{"formula": "CH3* on PhEt-covered Ru(0001) (1.3 PhEt nm⁻²)", "case": "1.59 nm² cell, PhEt: ethylbenzene", "xc": "rev-vdW-DF2", "shortest C–Ru bond length between adsorbate and surface [Å]": 2.29, "C–H bond distance in the adsorbate [Å]": 1.12}